DFT results

| Compound | System | Functional | Remark | Bond cleavage energy at 0 K [eV] |
|---|---|---|---|---|
| gas-phase dissociation ZnCl2(thf) → ZnCl2 + THF | thf: tetrahydrofuran | r²SCAN-D4//ωB97X-D3(BJ) | not checked against measurements | 0.79 |
| gas-phase dissociation V(O)Me3 → V(O)Me2 + CH3 | - | CCSD(T)//ωB97X-D3(BJ) | not checked against measurements; some of this molecule's thresholds have a large triples correction | 2.62 |
| gas-phase dissociation P(tBu)Cl2 → P(tBu)Cl + Cl | - | PBE0-D3(BJ)//ωB97X-D3(BJ) | not checked against measurements | 3.46 |
| gas-phase dissociation SiMe2(SiMe3) → SiMe(SiMe3) + CH3 | - | CCSD(T)//ωB97X-D3(BJ) | not checked against measurements | 2.88 |